- bare (110) face of tungsten, tetraisopropoxohafnium adsorbed, 1.48 nm² cell, gas at 10 Pa: transition-state theory on r2SCAN+rVV10 log10 of the equilibrium fractional coverage by the intact molecule at 250 °C, ignoring reactions 0.0
- bare (0001) face of ruthenium, 2,2,6,6-tetramethyl-3,5-heptanedione (enol) adsorbed, 1.57 nm² cell, gas at 10 Pa: transition-state theory on optB88-vdW//r2SCAN+rVV10 (remark: not checked against measurements) log10 of the equilibrium fractional coverage by the intact molecule at 250 °C, ignoring reactions 0.0
- pristine (100) surface of TiN, tetrakis(dimethylamido)molybdenum adsorbed on a full inhibitor layer of butanethiol (bound by BuSH → C4H9S* + ½ H2; 5.6 per nm²), 1.78 nm² cell, gas at 10 Pa: transition-state theory on r2SCAN+rVV10 (remark: not checked against measurements; the reference layer relaxed to a lower form; with estimated vibrations) log10 of the equilibrium fractional coverage by the intact molecule at 250 °C, ignoring reactions -9.9
- a-Al2O3 (7.2 OH/nm²), pyrrole adsorbed, 1.11 nm² cell, gas at 10 Pa: transition-state theory on rev-vdW-DF2//r2SCAN+rVV10 (remark: not checked against measurements; includes a surface proton's move; one patch of a glass that a learned potential made; the slab has a lower form) log10 of the equilibrium fractional coverage by the intact molecule at 250 °C, ignoring reactions -4.6
- amorphous SiO2 with 4.1 OH per nm², HfCl4 adsorbed on a full inhibitor layer of (dimethylamino)trimethylsilane (bound by SiMe3(NMe2) + H* → SiC3H9* + C2H7N; 2.8 per nm²), 1.45 nm² cell, gas at 10 Pa: transition-state theory on rev-vdW-DF2//r2SCAN+rVV10 (remark: not checked against measurements; one patch of a glass that a learned potential made; the slab has a lower form; with estimated vibrations) log10 of the equilibrium fractional coverage by the intact molecule at 250 °C, ignoring reactions -9.7
- amorphous HfO2 with 6.7 OH per nm², (cyclopentadienyl)tris(dimethylamido)hafnium adsorbed on a full inhibitor layer of trimethoxy(propyl)silane (bound by Si(nPr)(OMe)3 + H* → SiC5H13O2* + CH4O; 2.5 per nm²), 1.19 nm² cell, gas at 10 Pa: transition-state theory on HSE06-D3(BJ)//r2SCAN+rVV10 (remark: not checked against measurements; one patch of a glass that a learned potential made; with estimated vibrations) log10 of the equilibrium fractional coverage by the intact molecule at 250 °C, ignoring reactions -9.0
- Si(100)-(2×1):H with one H per dimer atom, MoO2Br2 adsorbed, 1.18 nm² cell, gas at 10 Pa: transition-state theory on optB88-vdW//r2SCAN+rVV10 (remark: not checked against measurements) log10 of the equilibrium fractional coverage by the intact molecule at 250 °C, ignoring reactions -8.5
- bare (110) face of molybdenum, bis(ethylbenzene)molybdenum adsorbed on a full inhibitor layer of butanethiol (bound by BuSH → C4H9S* + ½ H2; 5.9 per nm²), 1.54 nm² cell, gas at 10 Pa: transition-state theory on rev-vdW-DF2//r2SCAN+rVV10 (remark: not checked against measurements; a structure isn't fully relaxed; with estimated vibrations) log10 of the equilibrium fractional coverage by the intact molecule at 250 °C, ignoring reactions -11.6
- clean (001) surface of C54-TiSi2, MoO2Cl2 adsorbed on a full inhibitor layer of aniline (bound by aniline → C6H6N* + H*; 4.5 per nm²), less one molecule per cell,, 1.57 nm² cell, gas at 10 Pa: transition-state theory on rev-vdW-DF2//r2SCAN+rVV10 (remark: not checked against measurements; the slab has a lower form; with estimated vibrations) log10 of the equilibrium fractional coverage by the intact molecule at 400 °C, ignoring reactions -8.1
- amorphous Si3N4 with 4.3×10¹⁴ cm⁻² NH2 and 4.3×10¹⁴ cm⁻² NH, MoCl5 adsorbed on a full inhibitor layer of dichlorodimethylsilane (bound by SiMe2Cl2 + H* → SiC2H6Cl* + HCl; 2.6 per nm²), 1.16 nm² cell, gas at 10 Pa: transition-state theory on HSE06-D3(BJ)//r2SCAN+rVV10 (remark: not checked against measurements; its electronic state is in doubt; one patch of a glass that a learned potential made; the slab has a lower form; with estimated vibrations) log10 of the equilibrium fractional coverage by the intact molecule at 400 °C, ignoring reactions -9.2
- Cu2O(100) slab with 5.6 bridge-bonded OH per nm² (native Cu oxide model), tetrakis(dimethylamido)hafnium adsorbed on a full inhibitor layer of 3-hexyne (bound by hexyne + H* → C6H11*; 2.8 per nm²), less one molecule per cell,, 1.43 nm² cell, gas at 10 Pa: transition-state theory on rev-vdW-DF2//r2SCAN+rVV10 (remark: not checked against measurements; with estimated vibrations) log10 of the equilibrium fractional coverage by the intact molecule at 250 °C, ignoring reactions -9.2
- bare Cu(111), tricarbonyl(trimethylenemethane)ruthenium adsorbed on a full inhibitor layer of CF3COOH (bound by CF3COOH → C2O2F3* + ½ H2; 6.1 per nm²), 1.48 nm² cell, gas at 10 Pa: transition-state theory on rev-vdW-DF2//r2SCAN+rVV10 (remark: not checked against measurements; with estimated vibrations) log10 of the equilibrium fractional coverage by the intact molecule at 250 °C, ignoring reactions -12.0